Computed values

Task: estimate the HSE06@PBE result for Sn3GeO4 (I4mm).
Answer: computed band gap 0.93 eV

Q: What does DFT (PBEsol) give for ordered Mg$_{0.4}$Cd$_{0.6}$Te (R3m)?
A: The volume is 33.9 Å³/atom.

Q: What does HSE06 hybrid DFT give for the (11-20) surface of PbSnSTe (R3m) (6.5 Å film)?
A: The electron affinity is 3.89 eV.

Task: estimate the HSE06 hybrid DFT result for a (001) surface slab of CaRb$_{2}$H$_{4}$ (approx. thickness 15 Å, F instead of the outermost H).
Answer: computed smallest direct gap 4.101 eV

Q: What does DFT (PBEsol) give for a neutral Al vacancy (site 2 of 5) in Ti3Co4Al5 (Pm) (24-atom cell)?
A: The mean outward shift of the defect site's first shell of neighbours is -0.025 Å and the largest shift of a host atom is 0.536 Å.

Task: estimate the PBE+D3(BJ) result for Fe substituting for Mo in WMoS2Se2 (P3m1) (1 in 4).
Answer: net spin moment of the cell 2.005 μB and largest spin moment on one atom 1.766 μB

Task: estimate the rSCAN result for neutral chromium on the cobalt site in L21 CrCo$_{2}$Si (periodic cell with 32 atoms) (remark: doubtful).
Answer: density of states within about 0.4 eV of the Fermi level 0.423 states/eV per atom, spin polarisation near the Fermi level 98.74 %, net spin moment of the cell 29 μB and largest spin moment on one atom 2.042 μB

When unstrained SiC (α, P63mc) is measured, the band gap is 3.03 eV (0 K).
Q: What does BLYP give for SiC (silicon carbide) (I-4m2) (ε$_{biaxial}$ = -1.2%, strain plane (001))?
A: The computed widest gap near the Fermi level is 1.571 eV and the computed gap between filled and empty levels is 1.571 eV.